Simulation summary

Compound & Symmetry & Case & Functional & Remark & Energy measured from that of the R$\bar{3}$m ordering with an unlike-pair fraction of 25% [meV per atom] \\
\hline
SnGeSeTe & R$\bar{3}$m, No. 166 & ordered R$\bar{3}$m structure with 38% unlike-atom pairs & revTPSS & doubtful: it includes the strain energy of another functional's geometry & -0.007 \\